Simulation summary

compound & space group & case & theory & formation energy [eV] \\
\hline
orthorhombic TaW$_{2}$ & Fmmm, #69 & H$_{\mathrm{i}}^{0}$, 36-atom cell, W-rich & DFT (r2SCAN) & 0.1 \\